{"compound": "7L-MoSe2 in the AbA/BcB/CaC/AbA/BcB/CaC/AbA stacking configuration", "system": "stacking listed bottom to top, anions in uppercase", "method": "DFT (LDA)", "remark": "not checked against measurements; the LDA lacks long-range dispersion", "interlayer binding energy (per interface) [meV/Å²]": 12.83}
{"compound": "indium gallium oxide (amorphous, 1 In per 1 Ga)", "system": "O atom (bonded to 2 In and 1 Ga; 3.16 Å from the defect) at an O vacancy holding one H (charge +1; as H on metal; the missing O was bonded to 3 In; nearest metals In at 2.0 Å, In at 2.2 Å, In at 2.5 Å, Ga at 3.4 Å and In at 3.4 Å)", "method": "DFT-r2SCAN", "remark": "not checked against measurements; a learned potential made the glass; without the cell's charged background, about 0.2 eV higher per unit of positive charge; with the core hole its sign may differ", "initial-state O 1s binding-energy shift (relative to its element's mean in the defect-free film) [eV]": -0.41, "initial-state O 1s binding-energy shift (relative to the same atom without the defect) [eV]": 0.04}
{"compound": "amorphous In-Ga-Zn oxide (In:Ga:Zn = 4:1:1)", "system": "O atom (neighbours Zn at 1.88 Å (which has 4 O), Zn at 1.95 Å (5 O), In at 2.10 Å (5 O); 2.62 Å from the defect) at interstitial H (charge -1; as H on metal; nearest metals In at 1.8 Å, In at 2.5 Å, In at 2.9 Å, Zn at 3.3 Å and Zn at 3.5 Å)", "method": "LAK ΔSCF on r2SCAN geometries", "remark": "not checked against measurements; a learned potential made the glass; usually not the lowest form at this charge; includes a lasting rearrangement of the glass; without the cell's charged background, about 0.2 eV higher per unit of positive charge", "core-level O 1s binding-energy shift (relative to its element's mean in the defect-free film) [eV]": -0.52}
{"compound": "gaseous Ni(OH)2", "system": "name: dihydroxonickel", "method": "ωB97M-V without VV10//ωB97X-D3(BJ)", "remark": "not checked against measurements", "mean static electronic polarizability [Å³]": 5.28}